{"formula": "reaction of the OH⁻ anion with TaO(OH)2–OTaO(OH)2 (model compound for Ta2O5) that cleaves the Ta–O linkage in water", "case": "no further explicit waters, etchant at 1 mol/L, hydrolysis", "xc": "LC-ωPBE-D3(BJ)/SMD//B3LYP-D4", "remark": "this method missed its lab check; in ωB97M-V/SMD it lies below a neighboring minimum, so is no barrier from that side; includes the metal's uptake of water; the metal may hold too few waters; with so few waters the separated reactants lie too high, so the etchant seems too reactive; forms with a further bridge, which can be much lower, were left out", "Gibbs energy of the transition state relative to the separated reactants (Ta-O breaks, 25 °C) [kJ/mol]": -50.2}